We ran HSE06 on a substitutional Si impurity at the Hf site neighboring an O interstitial in HfO2 [Pca21, orthorhombic] (charge -1, spin 1/2, about C1 symmetry, nucleus: O with 1 O at 1.98 Å and 3 Hf at 2.03 to 2.19 Å, 1.98 Å from the atom with the most spin) (remark: this charge is never the stable one; the electron may be partly the host's own) and found that its isotropic ¹⁷O HFCC is -64.8 MHz, its axial component of the ¹⁷O hyperfine tensor, (A∥ − A_iso)/2 is -77.0 MHz, its e²qQ/h for ¹⁷O is -6.54 MHz, its EFG asymmetry parameter η is 0.29, its Voronoi spin population of the atom is 0.464 electrons and its s-orbital spin population in the atom's PAW sphere is 0.011 electrons.
We ran DD-PBE0 on HSE06 geometries on a substitutional C impurity at the O site neighboring a substitutional Zn impurity at the Al site in α-Al2O3 (charge +2, spin 1/2, about C1 symmetry, nucleus: O with 3 Al at 1.79 to 1.91 Å, 2.59 Å from the atom with the most spin) and found that its isotropic ¹⁷O HFCC is -19.0 MHz, its axial component of the ¹⁷O hyperfine tensor, (A∥ − A_iso)/2 is -7.01 MHz, its e²qQ/h for ¹⁷O is 2.67 MHz and its Voronoi spin population of the atom is 0.040 electrons.
When Ga on Hf's site next to La on Zr's site in HfZrO4 [Pc] (polar orthorhombic phase, Hf and Zr in alternate (001) planes, charge -1, spin 1/2, about C1 symmetry, nucleus: O with 2 Zr at 2.04 to 2.17 Å and 1 Hf at 2.13 Å, 2.58 Å from the atom with the most spin) is calculated with DD-PBE0 on HSE06 geometries (remark: this charge is never the stable one), the isotropic ¹⁷O HFCC is -7.24 MHz, the axial component of the ¹⁷O hyperfine tensor, (A∥ − A_iso)/2 is -7.12 MHz, the e²qQ/h for ¹⁷O is 1.20 MHz and the Voronoi spin population of the atom is 0.041 electrons.
We ran HSE06 on a substitutional Mn impurity at the Zr site in baddeleyite (ZrO2) (charge -2, spin 5/2, about C1 symmetry, nucleus: O with 3 Zr at 2.11 to 2.20 Å and 1 Mn at 2.23 Å, 2.23 Å from the atom with the most spin, mean of 2 alike) and found that its isotropic ¹⁷O HFCC is -5.93 MHz, its axial component of the ¹⁷O hyperfine tensor, (A∥ − A_iso)/2 is -0.92 MHz, its e²qQ/h for ¹⁷O is -0.66 MHz, its EFG asymmetry parameter η is 0.48, its Voronoi spin population of the atom is 0.035 electrons and its s-orbital spin population in the atom's PAW sphere is 0.003 electrons.